Relaxed structures from a DFT study of SiH3SiH2 adsorbed on Si-terminated TaSi2(10-12) precovered with 9.2 Cl per nm²

They can include metastable forms and reference structures, such as a clean host or a free molecule. Learned potentials proposed many of the starting structures, and made any amorphous part.

A slab (Cl14H5Si62Ta27), relaxed in rev-vdW-DF2 with the first 45 atoms held:
108
Lattice="14.3049 0 0 -4.6427 10.6756 0 0 0 27.5" pbc="T T F"
Si 10.787 1.638 6
Si 6.519 2.264 6.038
Si -0.298 5.197 6
Si 9.74 5.822 6.038
Si 2.923 8.755 6
Si -1.344 9.381 6.038
Si 13.721 0.529 6.488
Si 2.636 4.087 6.488
Si 5.857 7.646 6.488
Ta 8.317 0.564 6.88
Si 4.068 1.101 6.86
Ta 11.538 4.123 6.88
Si 7.289 4.66 6.86
Ta 0.454 7.681 6.88
Si 10.509 8.218 6.86
Ta 0.257 3.004 7.31
Ta 3.478 6.563 7.31
Ta 6.698 10.121 7.31
Ta 1.67 0.107 7.74
Ta 4.891 3.665 7.74
Ta 8.112 7.224 7.74
Si 9.069 3.049 7.759
Si -2.015 6.607 7.759
Si 1.205 10.166 7.759
Si 12.182 1.921 8.132
Si 1.098 5.48 8.132
Si 4.319 9.038 8.132
Si 6.761 2.045 8.581
Si 2.493 2.671 8.62
Si 9.981 5.604 8.581
Si 5.714 6.229 8.62
Si -1.103 9.162 8.581
Si 8.935 9.788 8.62
Si 9.695 0.936 9.069
Si -1.389 4.494 9.069
Si 1.831 8.053 9.069
Si 0.042 1.508 9.442
Si 3.263 5.067 9.442
Si 6.483 8.625 9.442
Ta 4.291 0.971 9.461
Ta 7.512 4.53 9.461
Ta 10.733 8.088 9.461
Ta 10.536 3.411 9.891
Ta -0.548 6.97 9.891
Ta 2.672 10.528 9.891
Ta 11.967 0.488 10.298
Si 5.029 3.496 10.323
Ta 0.878 4.081 10.328
Si 8.247 6.982 10.331
Ta 4.088 7.63 10.338
Si -2.797 10.574 10.363
Si 0.295 9.419 10.641
Si 8.187 2.308 10.736
Si 11.39 5.864 10.7
Si 12.784 3.086 11.132
Si 2.767 2.459 11.162
Si 9.29 9.625 11.165
Si 4.952 10.235 11.182
Si 5.879 6.035 11.306
Si 1.679 6.635 11.324
Si 8.848 4.848 11.639
Si -2.25 8.439 11.648
Si 5.691 1.397 11.654
Ta 0.261 1.468 12.029
Ta 3.465 4.875 11.962
Ta 6.878 8.576 11.952
Si 2.461 8.966 12.034
Si 10.368 1.845 12.166
Si -0.758 5.537 12.162
Ta 3.293 0.223 12.49
Ta 6.534 3.776 12.498
Ta 9.731 7.228 12.5
Ta 11.091 4.415 12.828
Ta -0.038 8.133 12.831
Si 12.27 0.453 12.889
Ta 7.974 0.815 12.852
Si 0.972 4.12 13.017
Si 4.598 8.762 13.073
Si 4.192 2.786 13.348
Si 1.041 10.384 13.335
Si 7.317 6.391 13.351
Si 13.02 2.935 13.74
Si -2.198 6.697 13.707
Si 9.017 9.348 13.659
Si 8.965 3.015 13.844
Cl 1.568 1.101 14.041
H 5.853 3.378 14.14
H 9.806 7.463 14.308
Cl 3.763 5.949 14.35
Si 9.521 5.566 14.585
Cl -1.325 9.505 14.648
H 11.094 4.57 14.658
Si 7.311 4.497 14.8
Si 1.725 5.413 14.861
Si 4.635 10.319 14.91
Cl 1.111 7.475 15.024
Cl 6.399 0.741 15.058
Cl 6.673 7.194 15.35
Cl 3.824 2.743 15.465
Cl 9.453 9.653 15.677
Cl 11.123 0.026 15.754
Cl -0.946 2.63 15.794
Cl -1.897 6.604 15.808
Cl 9.228 2.672 16.021
H 9.739 5.95 16.009
H 6.766 4.367 16.172
Cl 3.724 9.334 16.51
Cl 1.681 4.896 16.846
